Calculated properties

LDA (VWN) gives Si_Ga (site 3 of 8) in Ga₈Se₅S₃ (P3m1) (12.5% Si) a theoretical occupied-unoccupied gap of 0.000 eV. DFT (r2SCAN) gives the (110) surface of Ta3W4Mo (P4/mmm) (11.3 Å film) a theoretical bandgap of 0.00 eV. DFT-LDA predicts that stannite Ag₂CdGeSe₄ (I4̄2m) has a theoretical occupied-unoccupied gap of 0.000 eV. HSEsol predicts that Gaᵢ[0] in Ga₃Al₅P₇As (R3m) (48-atom cell) (remark: doubtful: the moment doesn't fit the electron count, so bands are partly filled on this k-mesh) has a theoretical largest energy gap near the Fermi level of 1.568 eV, a theoretical occupied-unoccupied gap of 0.000 eV, a total magnetic moment per cell of 0.501 μ_B and a maximum local spin moment of 0.030 μ_B.